Simulation summary

| formula | space group | case | functional | result |
|---|---|---|---|---|
| beryllium cadmium oxide BeCd2O3 | Imm2, No. 44 | -1.6% (001) biaxial strain | HSE06 | distance from O to its farthest first-shell neighbor 1.805 Å; out-of-plane strain normal to (001) 1.998 % |
| M-YTaO4 | C2/c | +1% uniaxial strain along [100] | HSE06 | distance from O to its farthest first-shell neighbor 1.935 Å; strain averaged over the two transverse directions -0.312 % |
| Ge2N2O | Cmc21 | +3% uniaxial strain along [010] | r2SCAN | distance from O to its farthest first-shell neighbor 1.758 Å; strain averaged over the two transverse directions -0.457 % |
| SnSiO4 | Cmmm, No. 65 | at 5 gigapascals | r2SCAN | distance from O to its farthest first-shell neighbor 2.268 Å; volumetric strain -1.841 % |